When hexagonal Yb₃Ni₁₃B₂ [P6/mmm] is calculated with r²SCAN, the states at the Fermi level is 1.25 per eV per atom.

We ran r²SCAN on YPd2Al [R-3m] and found that its states at the Fermi level is 0.50 per eV per atom.

We ran r²SCAN on cubic UIr₂Zn₂₀ [Fd3̄m] and found that its states at the Fermi level is 0.26 per eV per atom.

We ran r²SCAN on MgIn8 [I4/mmm] and found that its states at the Fermi level is 0.34 per eV per atom.

We ran r²SCAN on tetragonal SmRu₄Sn₆ [I4̄2m] and found that its states at the Fermi level is 0.59 per eV per atom.

We ran r²SCAN on kappa-Co₃AlC [Pm3̄m] and found that its states at the Fermi level is 0.35 per eV per atom.

We ran r²SCAN on C14 Laves phase Mo₂Ni₃Si and found that its states at the Fermi level is 0.72 per eV per atom.

We ran r²SCAN on hexagonal ScMgZn [P6̄2m] and found that its states at the Fermi level is 0.52 per eV per atom.

When tetragonal LaPd₂Sb₂ [P4/nmm] is calculated with r²SCAN, the states at the Fermi level is 0.35 per eV per atom.

We ran r²SCAN on Ta4ZnSi [I422] and found that its states at the Fermi level is 0.52 per eV per atom.

When hexagonal AuCd₃ [P6₃cm] is calculated with r²SCAN, the states at the Fermi level is 0.20 per eV per atom.

When hexagonal Y₃IrPd₂Al₃ [P6̄2m] is calculated with r²SCAN, the states at the Fermi level is 0.53 per eV per atom.

When hexagonal VWIr₆ [P6̄m2] is calculated with r²SCAN, the states at the Fermi level is 0.48 per eV per atom.

We ran r²SCAN on orthorhombic LaPtAg₂ [Cmcm] and found that its states at the Fermi level is 0.37 per eV per atom.

When rhombohedral Ta₂V₃Si [R3̄m] is calculated with r²SCAN, the states at the Fermi level is 0.85 per eV per atom.

When La4CoCu3 [Pmm2] is calculated with r²SCAN, the states at the Fermi level is 0.82 per eV per atom.

When tetragonal La₂Pt₄InSi₃ [P4̄m2] is calculated with r²SCAN, the states at the Fermi level is 0.48 per eV per atom.

We ran r²SCAN on hexagonal Ba₂Pd₆As₃ [P6̄2m] and found that its states at the Fermi level is 0.24 per eV per atom.

When BaGa2Ge2 [Cmcm] is calculated with r²SCAN, the states at the Fermi level is 0.11 per eV per atom.

When orthorhombic La₇Co₂Bi₃ [Cmmm] is calculated with r2SCAN+rVV10, the states at the Fermi level is 0.63 per eV per atom.

When tetragonal Nb₆VCr [I4/mmm] is calculated with r²SCAN, the states at the Fermi level is 1.12 per eV per atom.

We ran r²SCAN on tetragonal Ti₃AuAl₂ [P4/mmm] and found that its states at the Fermi level is 0.60 per eV per atom.

We ran r²SCAN on monoclinic SrMgIn [C2/m] and found that its states at the Fermi level is 0.54 per eV per atom.

We ran r²SCAN on tetragonal Ti₅CrRh₄ [P4/mmm] and found that its states at the Fermi level is 0.86 per eV per atom.